Computed values

Compound  Space group  System  Functional  Remark  Energy relative to the ferromagnetic start [meV per Co atom]
cubic WCo₃  #223  nonmagnetic calculation  AM05  doubtful: it includes the strain energy of another functional's geometry  65.45
tetragonal WCoPt₂  #139  AFM stacking of FM (001) layers  SOGGA11  doubtful: it includes the strain energy of another functional's geometry  6.56